Calculated properties

compound; space group; system; functional; remark; result
RhCu₇; Fm3̄m; neutral Rh(Cu) (next to 12 Cu), 32-atom simulation cell, Rh-rich chemical potentials; DFT (LDA); doubtful: it includes the strain energy of another functional's geometry; ΔE_f 0.50 eV
GeTiSe₃; R3̄; isolated sheet, layer number N = 1; r2SCAN+rVV10; -; "average nearest-neighbor distance 2.424 Å; height difference Δz between the highest and lowest atoms 3.345 Å; lattice parameter a 6.356 Å"
SrMgS2O8; R-3; F substituting for O (3-fold site), 1 in 24; BEEF-vdW; -; "total spin magnetic moment of the cell 1 μB; largest on-site spin moment 0.275 μB"
SrZnC2N4; P21/m; O substituting for N (site 2 of 3), 1 in 16; hybrid DFT (HSE06); -; "calculated max. energy gap near E_F 2.228 eV; calculated E_gap (HOMO-LUMO) 2.228 eV; total spin magnetic moment of the cell 1 μB; largest on-site spin moment 0.203 μB"